{"formula": "YNi3Be2", "sg": "P6/mmm", "xc": "r²SCAN+rVV10", "E_form [eV per atom]": -0.32}
{"formula": "La4Ac2B2N7", "sg": "C2/m", "xc": "GGA-PBEsol", "E_form [eV per atom]": -1.34}